We ran DFT-PBEsol on ordered CuIn₀.₅Al₀.₅TeSe in P1, No. 1 (remark: without LO-TO splitting) and found that its top optical phonon is 330 cm-1.